DFT results

RuOsAl2 (Fm-3m)
functional: DFT-r2SCAN
E_form: -0.58 eV atom⁻¹

SnBrF (Ama2)
functional: DFT-r2SCAN
E_form: -1.59 eV atom⁻¹

SrCuScTe3 (Cmcm)
functional: r²SCAN+rVV10
E_form: -1.31 eV atom⁻¹

Ba2CdZnS4 (Cm)
functional: r²SCAN+rVV10
E_form: -1.65 eV atom⁻¹

Cu₂BeSiSe₄ (I4̄)
functional: DFT-HSE06
E_form: -0.57 eV atom⁻¹

CuPtAsS₂ (Cmc2₁)
functional: DFT-r2SCAN
E_form: -0.48 eV atom⁻¹

CaZn₂O₃ (R3m)
functional: DFT-HSE06
E_form: -1.94 eV atom⁻¹

rock-salt MgSe (Fm-3m)
functional: DFT-PBEsol
E_form: -1.26 eV atom⁻¹
experimental value: formation enthalpy = -272 kJ/mol, or -1.41 eV/atom (NaCl type (B1), 298 K)

ZrAl₂Si (I4/mmm)
functional: DFT-r2SCAN
E_form: -0.47 eV atom⁻¹

Y₂NH₂ (P3̄m1)
functional: DFT-PBEsol
E_form: -1.21 eV atom⁻¹

L21 Rh₂CuSn
functional: DFT-r2SCAN
E_form: -0.37 eV atom⁻¹

Mg4Cd2In2Te (I4/mmm)
functional: DFT-r2SCAN
E_form: -0.14 eV atom⁻¹

Cu₂MgThSe₄ (Pm)
functional: DFT-r2SCAN
E_form: -1.12 eV atom⁻¹

Cs₂SrH₂F₂ (I4/mmm)
functional: DFT-r2SCAN
E_form: -1.95 eV atom⁻¹

KNbSiO₅ (P4₁)
functional: DFT-r2SCAN
E_form: -2.87 eV atom⁻¹

Ti₄ON₃ (Pm3̄m)
functional: DFT-r2SCAN
E_form: -2.10 eV atom⁻¹

PaIO₆ (R3̄)
functional: DFT-r2SCAN
E_form: -1.78 eV atom⁻¹

Nb₂Be₂Al (P4/mbm)
functional: DFT-r2SCAN
E_form: -0.28 eV atom⁻¹

RbSc(SO4)2 (P-3)
functional: DFT-r2SCAN
E_form: -2.22 eV atom⁻¹

thorium tetraboride (ThB₄) (P4/mbm)
functional: DFT-r2SCAN
E_form: -0.65 eV atom⁻¹
experimental value: formation enthalpy = -217 kJ/mol (298 K)

rhodium ditelluride (RhTe₂) (Pnma)
functional: DFT-r2SCAN
E_form: -0.44 eV atom⁻¹

lithium fluoride (LiF) (P4₂/mnm)
functional: r²SCAN+rVV10
E_form: -3.14 eV atom⁻¹
experimental value: LiF (Fm-3m): formation enthalpy = -144.7 kcal/mol (298 K)

LaRuCN (Pmmm)
functional: r²SCAN+rVV10
E_form: -0.35 eV atom⁻¹

Nd2W2O7(TeO3)2 (P-1)
functional: DFT-r2SCAN
E_form: -2.41 eV atom⁻¹